{"formula": "MgAl10O16", "sg": "R3m", "xc": "HSE06", "net moment [μB per atom]": 0.00}
{"formula": "SrBi3", "sg": "Pm-3m", "xc": "PBEsol", "shear modulus [GPa]": 16, "Young's modulus [GPa]": 42}
{"formula": "LaPd2Ge2", "sg": "I4/mmm", "xc": "r²SCAN", "net moment [μB per atom]": 0.00}
{"formula": "Ag2MgSiS4", "sg": "Pmn21", "xc": "an optimally tuned hybrid (PBE-based)", "tuned share of exact exchange at short range [%]": 31.0, "spread of the Wannier function that it's tuned on [Å²]": 2.03}
{"formula": "MgBeSi2As4", "sg": "I-4", "xc": "r²SCAN", "calculated least direct gap [eV]": 1.48}
{"formula": "ThGeS", "sg": "I4/mmm", "xc": "r²SCAN+rVV10", "shear modulus [GPa]": 65, "Young's modulus [GPa]": 163}
{"formula": "Zn4OS3", "sg": "P-43m", "xc": "r²SCAN", "net moment [μB per atom]": 0.00}
{"formula": "Gd15LuCu16O48 (0001) surface", "sg": "R3", "xc": "r²SCAN", "remark": "may be polar", "surface energy [J/m²]": 1.47}
{"formula": "WSb3C8N8H20F24", "sg": "P1", "xc": "r²SCAN+rVV10", "remark": "the magnetic order is undecided", "net moment [μB per atom]": 0.02}
{"formula": "CuScS2", "sg": "P3m1", "xc": "HSE06", "energy of the cheapest swap of two unlike atoms [eV]": 1.71}
{"formula": "Sc3NiAl3Si2", "sg": "P-62m", "xc": "r²SCAN", "density [g/cm³]": 3.71, "energy above competing phases [meV/atom]": -44, "cohesive energy [eV/atom]": 4.86, "states at Fermi level [per eV per atom]": 0.40}
{"formula": "HgCd7Si8As4P12", "sg": "P1", "xc": "r²SCANh", "density [g/cm³]": 4.49, "energy above competing phases [meV/atom]": 7}
{"formula": "Al4SbP3", "sg": "Amm2", "xc": "the study of doping limits (r²SCAN+rVV10, against HSE06's band edges)", "n-type doping limit below the conduction-band bottom [eV]": -0.90, "p-type doping limit above the valence-band top [eV]": -0.78, "lower doping limit [eV]": -0.90}
{"formula": "MgZn2P2", "sg": "P-3m1", "xc": "r²SCAN", "energy of formation [eV per atom]": -0.49}
{"formula": "GaSBr7", "sg": "Pc", "xc": "r²SCAN", "energy of formation [eV per atom]": -0.47}
{"formula": "BaLaMgRuO6", "sg": "I-4", "case": "interstitial He", "xc": "r²SCAN", "binding energy of one added He atom [eV]": -1.65, "volume that one added He atom takes up [Å³]": 7.1, "change of the cell's net moment with one He atom added [μB]": 0.00}